Computed values

Formula	System	Theory	Remark	Arithmetic mean of the O-Nb ICOHP over added O atoms bonded to 3 Nb [eV]	Mean ICOBI per O–Nb bond, added O with 3 Nb neighbours
clean Nb(110) surface after uptake of 6.5 O atoms/nm²	surface unit cell of 0.92 nm²	r2SCAN+rVV10	from a provisional projection	-4.42	0.59